Calculated properties

## amorphous phase of InGaZnO4 (270 K/ps quench), Ga atom (bonded to 4 O; 2.89 Å from the defect) at an O vacancy holding one H (charge +1; as H on metal; the missing O was bonded to 2 In, 1 Ga and 1 Zn; nearest metals In at 2.0 Å, Zn at 2.2 Å, In at 2.8 Å, Ga at 3.3 Å and Ga at 3.5 Å)
LAK on r2SCAN geometries results
remark: such values missed their lab check; a learned potential made the glass; includes a lasting rearrangement of the glass
⁷¹Ga NMR quadrupolar coupling parameter C_Q: 9.9 MHz